When monoclinic As4O2SeS3 (#8) is calculated with HSE06+D3, the calculated band gap is 1.90 eV. When Re_Ti in cubic Ti4Co7Ge6 (#229) (substitution level 1/8) is calculated with DFT-PBEsol, the D(E) averaged from about 0.4 eV below to about 0.4 eV above EF is 0.814 states/eV per atom. When the (100) facet of tetragonal Rb2MgCl2I2 (#139) (7.6 Å thick) is calculated with DFT-HSE06, the calculated band gap is 3.97 eV. We ran DFT-HSE06 on Sb substituting for Bi in LiBaBi (P63/mmc) (1 in 8) and found that its calculated largest energy gap near the Fermi level is 1.145 eV and its calculated E_gap (HOMO-LUMO) is 1.145 eV. We ran DFT-r2SCAN on orthorhombic Y4RhNi3 (#25) and found that its unit-cell parameter a is 3.834 Å, its unit-cell edge length b is 4.067 Å and its lattice constant c is 10.47 Å. When monoclinic Fe6IrSn (#12) is calculated with DFT-HSE06, the magnetic moment per atom is 2.38 Bohr magnetons per atom. We ran DFT-HSE06 on Br substituting for O (site 2 of 3) in Al4CO4 (Cmc21) (1 in 16) (remark: doubtful: a hybrid seldom loses a moment, so this one has probably kept a false state from its start) and found that its calculated largest energy gap near the Fermi level is 1.938 eV, its calculated E_gap (HOMO-LUMO) is 0.000 eV, its total spin moment ms of the cell is 0.000 μB and its largest on-site spin moment is 0.000 μB. We ran DFT-r2SCAN on orthorhombic Ti6Cu4In5Pb (#38) and found that its average distance from Pb to its 12 nearest neighbors is 2.999 Å. We ran HSE12s on the (100) facet of orthorhombic InAl2NP2 (#44) (3.8 Å thick) and found that its electron affinity χ is 3.14 eV. When Pd_Ir in CuAu-type NbIr (substitution level 1/16) is calculated with DFT-HSE06, the D(E) averaged from about 0.4 eV below to about 0.4 eV above EF is 0.622 states/eV per atom. We ran DFT-PBEsol on the (010) facet of monoclinic VMoAs4 (#8) (8.2 Å thick) and found that its D(E) averaged from about 0.2 eV below to about 0.2 eV above EF is 0.441 states/eV per atom. When tetragonal Co4Ga3Al (#123) is calculated with DFT-r2SCAN (remark: without LO-TO splitting), the highest-frequency Γ mode without LO–TO splitting is 380 1/cm.